Computed values

## BaCu4S4 in I4/m
r2SCAN results
volume: 18.8 Å³/atom